Calculated properties

Q: What does r2SCAN give for Ba<sub>2</sub>SmOsO<sub>6</sub> (Fm-3m, no. 225)?
A: The magnitude of the Os spin magnetic moment with spin-orbit coupling, excluding 4f moments is 1.31 μB.

Task: estimate the r²SCAN+rVV10 result for Rb<sub>2</sub>ErPuTe<sub>4</sub> (P2/m, no. 10).
Answer: magnitude of the Pu spin magnetic moment with spin-orbit coupling, excluding 4f moments 4.78 μB

Q: What does r2SCAN give for ErMn6Sn6 (P6/mmm)?
A: The magnitude of the Mn spin magnetic moment with spin-orbit coupling, excluding 4f moments is 3.58 μB and the total spin magnetization (SOC included, 4f moments excluded) is 0.07 μB per formula unit.

Q: What does r²SCAN+rVV10 give for Rb2Tb2PuS6 (C2/m)?
A: The magnitude of the Pu spin magnetic moment with spin-orbit coupling, excluding 4f moments is 3.86 μB.

Q: What does r2SCAN give for Pr<sub>3</sub>Os<sub>2</sub>O<sub>10</sub> (C2/m, no. 12)?
A: The magnitude of the Os spin magnetic moment with spin-orbit coupling, excluding 4f moments is 0.51 μB.

Q: What does r²SCAN+U give for PrUO<sub>4</sub> (R-3m, no. 166)?
A: The magnitude of the U spin magnetic moment with spin-orbit coupling, excluding 4f moments is 0.85 μB.

Task: estimate the r2SCAN result for PrHg (Pm-3m, no. 221).
Answer: magnitude of the Pr spin magnetic moment with spin-orbit coupling, excluding 4f moments 0.23 μB and total spin magnetization (SOC included, 4f moments excluded) 0.49 μB per formula unit

Q: What does r2SCAN give for LiSm<sub>2</sub>IrO<sub>6</sub> (P2<sub>1</sub>/c, no. 14)?
A: The magnitude of the Ir spin magnetic moment with spin-orbit coupling, excluding 4f moments is 0.71 μB.

Q: What does r²SCAN+rVV10 give for Nd<sub>3</sub>MnBi<sub>5</sub> (P6<sub>3</sub>/mcm, no. 193)?
A: The magnitude of the Mn spin magnetic moment with spin-orbit coupling, excluding 4f moments is 4.20 μB and the total spin magnetization (SOC included, 4f moments excluded) is 4.07 μB per formula unit.

Q: What does r2SCAN give for Ba<sub>3</sub>Tm<sub>2</sub>OsO<sub>9</sub> (P-3m1, no. 164)?
A: The magnitude of the Os spin magnetic moment with spin-orbit coupling, excluding 4f moments is 0.84 μB and the total spin magnetization (SOC included, 4f moments excluded) is 1.89 μB per formula unit.

Q: What does r²SCAN+rVV10 give for monoclinic UEr2Cs2S6 (C2/m)?
A: The magnitude of the U spin magnetic moment with spin-orbit coupling, excluding 4f moments is 1.80 μB.

Q: What does r2SCAN give for DyCoSn (Pnma, no. 62)?
A: The magnitude of the Co spin magnetic moment with spin-orbit coupling, excluding 4f moments is 1.62 μB.

Q: What does r²SCAN+rVV10 give for monoclinic UTm2Cs2S6 (C2/m)?
A: The magnitude of the U spin magnetic moment with spin-orbit coupling, excluding 4f moments is 1.80 μB.

Task: estimate the r²SCAN+rVV10 result for RbNdMnTe<sub>3</sub> (Cmcm, no. 63).
Answer: magnitude of the Mn spin magnetic moment with spin-orbit coupling, excluding 4f moments 4.28 μB

Task: estimate the r²SCAN+rVV10 result for Cs3Tb3NpS8 (R-3m).
Answer: magnitude of the Np spin magnetic moment with spin-orbit coupling, excluding 4f moments 2.81 μB

Task: estimate the r²SCAN+rVV10 result for HoUSe<sub>4</sub> (C2/m, no. 12).
Answer: magnitude of the U spin magnetic moment with spin-orbit coupling, excluding 4f moments 1.28 μB

Q: What does r²SCAN+rVV10 give for Rb<sub>4</sub>Sm<sub>3</sub>PuS<sub>8</sub> (R-3m, no. 166)?
A: The magnitude of the Pu spin magnetic moment with spin-orbit coupling, excluding 4f moments is 4.56 μB and the total spin magnetization (SOC included, 4f moments excluded) is 4.85 μB per formula unit.

Task: estimate the r2SCAN result for Cs2HoNp3O12 (R-3m).
Answer: magnitude of the Np spin magnetic moment with spin-orbit coupling, excluding 4f moments 0.60 μB and total spin magnetization (SOC included, 4f moments excluded) 1.85 μB per formula unit

Task: estimate the r2SCAN result for Ba3Tb2IrO9 (P-3m1).
Answer: magnitude of the Ir spin magnetic moment with spin-orbit coupling, excluding 4f moments 1.11 μB

Task: estimate the r2SCAN result for Nd<sub>3</sub>Os<sub>2</sub>O<sub>10</sub> (C2/m, no. 12).
Answer: magnitude of the Os spin magnetic moment with spin-orbit coupling, excluding 4f moments 0.50 μB

Task: estimate the r2SCAN result for Nd3OsO7 (Cmcm).
Answer: magnitude of the Os spin magnetic moment with spin-orbit coupling, excluding 4f moments 1.29 μB

Task: estimate the r²SCAN+U result for Ba<sub>2</sub>HoUO<sub>6</sub> (I4/m, no. 87).
Answer: magnitude of the U spin magnetic moment with spin-orbit coupling, excluding 4f moments 0.89 μB

Q: What does r²SCAN+U give for Ba<sub>2</sub>PmUO<sub>6</sub> (Fm-3m, no. 225)?
A: The magnitude of the U spin magnetic moment with spin-orbit coupling, excluding 4f moments is 0.88 μB.

Q: What does r2SCAN give for orthorhombic UNd2S5 (Pnma)?
A: The magnitude of the U spin magnetic moment with spin-orbit coupling, excluding 4f moments is 1.77 μB and the total spin magnetization (SOC included, 4f moments excluded) is 1.88 μB per formula unit.

Q: What does r2SCAN give for DyCoSn<sub>2</sub> (P-1, no. 2)?
A: The magnitude of the Co spin magnetic moment with spin-orbit coupling, excluding 4f moments is 1.12 μB.

Q: What does r²SCAN+rVV10 give for Rb<sub>2</sub>Pm<sub>2</sub>PaS<sub>6</sub> (C2/m, no. 12)?
A: The magnitude of the Pa spin magnetic moment with spin-orbit coupling, excluding 4f moments is 0.87 μB and the total spin magnetization (SOC included, 4f moments excluded) is 0.95 μB per formula unit.

Q: What does r2SCAN give for ErU<sub>2</sub>O<sub>2</sub>S<sub>3</sub> (I4/mmm, no. 139)?
A: The magnitude of the U spin magnetic moment with spin-orbit coupling, excluding 4f moments is 1.92 μB and the total spin magnetization (SOC included, 4f moments excluded) is 4.58 μB per formula unit.

Task: estimate the r2SCAN result for ErCmS3 (Cmcm).
Answer: sizes of spin moments without 4f moments (with spin-orbit coupling, Cm) 6.51 μB

Q: What does r2SCAN give for Pr2US5 (Pnma)?
A: The magnitude of the U spin magnetic moment with spin-orbit coupling, excluding 4f moments is 1.77 μB and the total spin magnetization (SOC included, 4f moments excluded) is 1.88 μB per formula unit.

Q: What does r²SCAN+rVV10 give for K<sub>3</sub>Nd<sub>3</sub>PaS<sub>8</sub> (R-3m, no. 166)?
A: The magnitude of the Pa spin magnetic moment with spin-orbit coupling, excluding 4f moments is 0.86 μB and the total spin magnetization (SOC included, 4f moments excluded) is 0.95 μB per formula unit.

Task: estimate the r2SCAN result for Na<sub>4</sub>Pm<sub>3</sub>PuS<sub>8</sub> (R-3m, no. 166).
Answer: magnitude of the Pu spin magnetic moment with spin-orbit coupling, excluding 4f moments 4.56 μB and total spin magnetization (SOC included, 4f moments excluded) 4.85 μB per formula unit

Q: What does r2SCAN give for Tb3OsO7 (Cmcm)?
A: The magnitude of the Os spin magnetic moment with spin-orbit coupling, excluding 4f moments is 1.26 μB.